formula  symmetry  case  experiment  functional  remark  result
LaF3  Pnma, orthorhombic  -  LaF3 (hexagonal, P-3c1): linear thermal expansion coefficient 17 10⁻⁶/K  r2SCAN, quasi-harmonic to first order  -  αV/3 at room temperature (r2SCAN) 9.3 ppm/°C; mean αL (r²SCAN, 300–1000 K) 10.4 ppm/°C; r2SCAN-calculated mean Grüneisen constant at room temperature 1.02; r2SCAN thermal pressure coefficient at room temperature 2.62 MPa/K
AlPtTi  Pnma, orthorhombic  -  -  r2SCAN  -  theoretical density 9.35 g cm⁻³; cohesive energy of the solid 5.61 eV atom⁻¹; Fermi-level density of states 0.744 per eV per atom
Ni3H2N8O24  P2_1/c, monoclinic  -  -  r2SCAN+U+rVV10  -  theoretical minimum direct band gap 3.56 eV
Bi2Pt3Sb  Cmcm, orthorhombic  (100) surface  -  r2SCAN  on (100), nearest to Pt  dissociative adsorption barrier of gas-phase H2S (r2SCAN) 0.02 eV; r2SCAN H2S* dissociation barrier 0.35 eV; r2SCAN saddle-point energy for H2S dissociation 0.02 eV; DFT-r2SCAN energy of side-by-side H2S dissociation products -0.47 eV
La2NiP  Cmcm  (101) surface, no spin  -  LDA  -  surface energy per unit area 0.87 J/m²
CuTaWO6  P-421m  -  -  HSE06  -  ΔEf -2.12 eV atom⁻¹
HfAgKTe2S  Pnma, orthorhombic  elements: metals  -  r2SCAN  -  minimum swap energy ΔE_swap over pairs of unlike atoms 1.61 eV
Fe2P-type FeMnP  -  -  -  r2SCAN  -  V/N 11.5 A^3/atom
Zr5Si2P2  Cmce, orthorhombic  He in an interstitial position  -  r2SCAN  -  binding energy of a single interstitial He atom -2.25 eV; change in cell volume induced by one extra helium atom 5.5 Å^3; difference in total cell magnetic moment (with minus without one interstitial He atom) 0.00 μ_B
ScAsO3  R-3, rhombohedral  -  -  r2SCAN  -  net magnetic moment μ 0.00 μ_B/atom
AlLaS3  Pna2_1, orthorhombic  -  -  r2SCAN+rVV10  -  theoretical density 3.78 g cm⁻³; ΔE vs. competing phases 6 meV per atom; cohesive energy of the solid 5.37 eV atom⁻¹
TlVO3  Pnma  -  TlVO3 (Pbcm): density 6.09 g/cm³ (290 K)  r2SCAN  -  theoretical density 5.48 g cm⁻³; ΔE vs. competing phases 13 meV per atom; cohesive energy of the solid 5.15 eV atom⁻¹
IrSiTe  Pbca, orthorhombic  (001) surface  -  r2SCAN  on (001), nearest to Ir  dissociative adsorption barrier of gas-phase H2 (r2SCAN) 0.01 eV; r2SCAN saddle-point energy for H2 dissociation 0.01 eV
CuTiH  P4/nmm, tetragonal  -  -  r2SCAN+rVV10  -  bulk modulus B 153 GPa
SnZnCuLiS4  I-4, tetragonal  (001) surface  -  r2SCAN+rVV10  may be polar  surface energy per unit area 1.27 J/m²
InCd2CuSe4  Cm, monoclinic  -  -  r2SCAN+rVV10  -  ΔEf -0.60 eV atom⁻¹
Sn7Ge15IrO48As  P1, triclinic  ISPIN = 1  -  r2SCANh  -  V/N 13.1 A^3/atom
Cu2SiSe3  Cmc21  interstitial H  -  the study of a defect (r2SCAN+rVV10, against HSE06's band edges)  -  defect formation energy at mid-gap under the most favorable growth conditions 1.27 eV; ΔE_form(H_i, q = +1) at the VBM 1.21 eV
Pd3Zr25Ge12  C2, monoclinic  ISPIN = 1  -  r2SCAN  -  theoretical density 7.24 g cm⁻³; cohesive energy of the solid 5.80 eV atom⁻¹; Fermi-level density of states 0.643 per eV per atom
PdTi8As4Te8  R3m  (0001) surface  -  r2SCAN  -  surface energy per unit area 0.05 J/m²
SnS2  I-42d, tetragonal  -  SnS2 (P-3m1): cohesive energy 3.49 eV per atom (heats of formation); SnS2 (hexagonal, P-3m1): density 4.5 g/cm³  r2SCAN+rVV10  -  theoretical density 3.75 g cm⁻³; cohesive energy of the solid 3.62 eV atom⁻¹
Sr2SbAs3O12  P-31m  gap: HSE06, wavelength: 589, thickness: 500  -  r2SCAN with independent particles and HSE06's gap  -  spread in the absorption edge across light polarizations 0.19 eV; abs. coeff. (589 nm) 0.00 per μm; maximum theoretical power conversion efficiency (PCE) of a solar absorber layer 500 nm thick 0.0 %; ε∞ (IPA) 3.17; Abbe number 55.0
MoW2N3  P4mm, tetragonal  (001) surface, slab: large  -  r2SCAN  -  energy of oxygen adsorption with the regularized-restored SCAN (r²SCAN) functional -0.87 eV
ThB2O5  P3_121, trigonal  -  -  r2SCAN  -  rigidity modulus 109 GPa; Young's modulus E 280 GPa
ScBC  P6_3/mmc, hexagonal  (0001) surface  -  r2SCAN  -  surface energy per unit area 2.35 J/m²
MnScVO4  P4122  -  -  r2SCAN  -  V/N 11.4 A^3/atom
SrRuSn4  I4/mcm  (114) surface  -  r2SCAN  -  work function φ 3.70 eV
SmNbO4  C2/c  (010) surface  -  the study of adsorption in HSE06+D4 (starting from r2SCAN's structures)  -  ΔE_ads(OH) at the HSE06-D4 level 2.15 eV
BaGeSi5N8  Pmn21  -  -  HSE06  -  theoretical minimum direct band gap 4.85 eV; bandgap calculated with spin–orbit coupling (SOC) 4.61 eV; theoretical density 4.18 g cm⁻³; ΔE vs. competing phases 18 meV per atom
NbIn14Te14  P-1, triclinic  -  -  r2SCAN+rVV10  -  V/N 34.2 A^3/atom
CuBiO2  P2_1/m, monoclinic  -  -  r2SCAN+U  -  theoretical density 7.40 g cm⁻³; ΔE vs. competing phases 89 meV per atom
La13Cs11N2S23  Pm, monoclinic  neutral missing La atom  -  r2SCAN  -  vacancy-induced Δμ_tot 1 μ_B